Computed values

LaAcN₂ (space group No. 8) | r2SCAN+rVV10 | computed band gap: 0.86 eV
RhIrP (space group Pnma) | DFT-r2SCAN | computed band gap: 0.00 eV
Al$_2$O (space group #164) | r2SCAN+rVV10 | net magnetic moment: 0.00 μB per atom
Bi$_8$Ga$_{14}$O$_{36}$RuZr (space group #3) | r2SCANh | computed band gap with spin-orbit coupling: 1.63 eV | density: 7.14 g/cm³ | energy above competing phases: 24 meV/atom
Cs$_2$F$_{24}$K$_6$Rb$_6$Si$_4$Te$_3$ (space group #119) | DFT-r2SCAN | formation energy: -2.98 eV per atom
CrMn$_2$Mo$_2$O$_{12}$ (space group #60) | DFT-r2SCAN | formation energy: -1.99 eV per atom
BCuMg$_{30}$Se$_{32}$ (space group #8) | HSEsol | volume: 25.3 Å³ per atom
FeNi$_6$Pt$_2$(001) slab (space group #12), slab: large | DFT-r2SCAN | adsorption energy of O by r2SCAN: 0.91 eV